With vdW-DF3-opt1, we obtain for Pd2Au3CuIn3 (P-62m) (at 5 GPa) a mean density of states in a window of roughly ±0.2 eV centred on E_F of 0.318 states/eV per atom.
With HSE, we obtain for Hf2VC2N (Imm2) (lattice fixed to that of Hf2NbC2N) a mean density of states in a window of roughly ±0.2 eV centred on E_F of 0.325 states/eV per atom.
Calculations on Se (C2/m) (under 6 GPa pressure) with r²SCAN+D3(BJ) (remark: doubtful) yield a mean density of states in a window of roughly ±0.2 eV centred on E_F of 0.454 states/eV per atom.
With v2-sregTM, we obtain for YNi3B2 (P6/mmm) a mean density of states in a window of roughly ±0.2 eV centred on E_F of 0.615 states/eV per atom.
Calculations on Ba2SrRuSe6 (I4/m) with GGA-PBEsol yield a mean density of states in a window of roughly ±0.2 eV centred on E_F of 0.653 states/eV per atom, a spin polarization around the Fermi energy of -33.19 % and a maximum spin magnetic moment on a single atom of 0.522 μ_B.
Calculations on VCl3 (R-3) with rev-vdW-DF2 yield a mean density of states in a window of roughly ±0.2 eV centred on E_F of 0.957 states/eV per atom, a spin polarization around the Fermi energy of 100 % and a maximum spin magnetic moment on a single atom of 1.846 μ_B.
With r²SCAN+rVV10, we obtain for ordered Mn3Si0.5Ge0.5C (I-42m) a mean density of states in a window of roughly ±0.2 eV centred on E_F of 0.430 states/eV per atom, a spin polarization around the Fermi energy of -15.33 % and a maximum spin magnetic moment on a single atom of 3.106 μ_B.
Calculations on Pt2Se3 (R-3m) (-3% biaxial strain in the (0001) plane) with rev-vdW-DF2 yield a mean density of states in a window of roughly ±0.2 eV centred on E_F of 0.285 states/eV per atom, an energy difference ΔE with respect to the unstrained lattice of 20.54 meV per atom and an average in-plane normal stress (+ tensile, − compressive) of -5.313 GPa.
Calculations on TaPd (P4/nmm) (under biaxial strain of -1.5% in the (001) plane) with OFR2 yield a mean density of states in a window of roughly ±0.2 eV centred on E_F of 0.533 states/eV per atom, an average v_F of 4.570 10⁵ m/s, an energy difference ΔE with respect to the unstrained lattice of 7.470 meV per atom and an average in-plane normal stress (+ tensile, − compressive) of -4.639 GPa.
With r²SCAN, we obtain for Ca2FePbO6 (I4/m) (lattice fixed to that of Sr2FePbO6) a mean density of states in a window of roughly ±0.2 eV centred on E_F of 0.026 states/eV per atom, a spin polarization around the Fermi energy of 17.32 % and a maximum spin magnetic moment on a single atom of 3.358 μ_B.
With LDA, we obtain for TiMoMgC (P6_3mc) (lattice fixed to that of TiMoInC) a mean density of states in a window of roughly ±0.2 eV centred on E_F of 0.757 states/eV per atom.
With WC, we obtain for Fe3Pd3Ni2 (Pmmm) a mean density of states in a window of roughly ±0.2 eV centred on E_F of 0.686 states/eV per atom, a spin polarization around the Fermi energy of -60.47 % and a maximum spin magnetic moment on a single atom of 3.199 μ_B.